First-principles data

ZnI2* → ZnI* + I* on Mo(110) by harmonic transition-state theory on RPBE//rev-vdW-DF2 (remark: the barrier may be far too high, as the path may not begin at the reactant's lowest pose; the path may not begin at the reactant's pose; no saddle, as the path falls straight to the products) -> log10 of the reaction probability per incident gas molecule at 300 °C 0.0
AlN, pair made of O incorporated on the N sublattice and interstitial H, charge +1, spin 1/2, about Cs symmetry, nucleus: N with 4 Al at 1.89 to 1.91 Å and 1 H at 2.08 Å, 2.08 Å from the atom with the most spin, mean of 2 alike by hybrid DFT (HSE06) (remark: this charge is never the stable one) -> isotropic part of the nitrogen-14 hyperfine tensor 15.5 MHz, ¹⁴N anisotropic hyperfine constant b (A∥ = a + 2b) 4.62 MHz, ¹⁴N nuclear quadrupole coupling constant 0.44 MHz, quadrupole asymmetry parameter 0.17, spin-up minus spin-down electron count in the atom's Voronoi cell 0.084 electrons, net s-electron spin within the atom's projector augmented-wave sphere 0.006 electrons
process VOCl(g) + e⁻ → VO(g) + Cl⁺(g) + 2e⁻ by CCSD(T)//ωB97X-D3(BJ) (remark: not checked against measurements; some of this molecule's thresholds have a large triples correction) -> thermochemical threshold E_th(0 K) 17.35 eV
dissociation of adsorbed SiF into adsorbed F and Si on the Si-terminated PtSi(011) surface (lattice parameters b < a < c) by r2SCAN+rVV10//rev-vdW-DF2 (remark: the same calculation in rev-vdW-DF2 missed its lab check) -> barrier height from the adsorbed reactant to the transition state 0.91 eV
gas-phase oxidative-addition pathway from W(CO)5 + HCl to WHCl(CO)5 by PW6B95-D3(BJ)//ωB97X-D3(BJ) (remark: the same calculation in ωB97M-V missed its lab check on transition metals' reaction enthalpies) -> enthalpy change from reactants to products at 298 K -94.5 kJ/mol
gas-phase reaction SnCl3(NHiPr) → SnCl3(NH2) + propene by r2SCAN-D4//PBE0-D3(BJ) (remark: not checked against measurements) -> reaction enthalpy change, ΔH_rxn (298 K) 73.8 kJ/mol
non-crystalline In-Zn oxide of metal composition In:Zn = 1:3, O atom (of a hydroxyl; neighbours Zn at 1.98 Å (which has 4 O), Zn at 2.09 Å (4 O), Zn at 2.13 Å (5 O); H at 1.026 Å; 1.03 Å from the defect) at interstitial H (charge +1; as a hydroxyl; nearest metals Zn at 2.3 Å, Zn at 2.3 Å, Zn at 2.5 Å, Zn at 2.5 Å and In at 2.6 Å) by r2SCAN ΔSCF (remark: a learned potential made the glass; without the cell's charged background, about 0.2 eV higher per unit of positive charge) -> E_B(O 1s) − ⟨E_B(O 1s, defect-free film)⟩ 1.00 eV
rhombohedral YOF (space group R-3m), C on O's site by G0W0 from r2SCAN + r2SCAN relaxation energies (remark: the host's gap may be too narrow; not converged with the cell's size; not checked against measurements) -> ε(-/2-) − E_v 4.79 eV
the reaction RuCl* → Ru* + Cl* on Ru/Si-terminated CsCl-type RuSi(110) by RPBE//rev-vdW-DF2 -> barrier height from the adsorbed reactant to the transition state 0.96 eV
one N atom replacing one O atom in a-InGaZnO4 cooled at a rate of 3 K ps⁻¹, at an O site with original Ga–O bond lengths of 1.89, 1.89 and 1.92 Å by HSE06 (relaxed in HSE06) (remark: a learned potential made the glass; not checked against measurements, and a related check on crystals missed; one site in one model) -> reaction energy for filling the oxygen vacancy with ½N2 (charge state 0 → -1, Fermi level at the CBM, negative if favorable) -0.18 eV, reaction energy for filling the oxygen vacancy with ½N2 (charge state +2 → -1, Fermi level at the CBM, negative if favorable) 1.32 eV
amorphous Al2O3 with 7.2 OH per nm², reaction [C2H3O2]* + AlMe2(OiPr) → Me* + [C2H3O2]AlMe(OiPr)* (AlMe2(OiPr) = isopropoxodimethylaluminium) at a full inhibitor layer of acetic acid (bound by AcOH + OH* → C2H3O2* + H2O; 5.4 per nm²), less one molecule per cell,, 1.11 nm² cell, gas at 10 Pa by transition-state theory on ωB97M-V//r2SCAN+rVV10 (remark: not checked against measurements; an unconfirmed saddle; one patch of a glass that a learned potential made; the reference layer relaxed to a lower form; the slab has a lower form; with estimated vibrations) -> log10 of the forward rate constant from the adsorbed state (s⁻¹) at 250 °C -6.7
a-Si3N4 with an areal density of 4.3 per nm² for NH2 and 4.3 per nm² for NH, reaction [C6H5S]* + HfCl4 → Cl* + [C6H5S]HfCl3 at a full inhibitor layer of benzenethiol (bound by PhSH + NH2* → C6H5S* + NH3; 3.4 per nm²), 1.16 nm² surface unit cell by optB88-vdW//r2SCAN+rVV10 (remark: not checked against measurements; its edge-sharing tetrahedra may be unusually reactive; one patch of a glass that a learned potential made; the slab has a lower form) -> E_TS relative to the separated reactants 1.49 eV, activation barrier from the adsorbed state 2.08 eV, reaction energy to the adsorbed products, relative to the separated reactants 0.06 eV, reaction energy between isolated reactants and isolated products 0.73 eV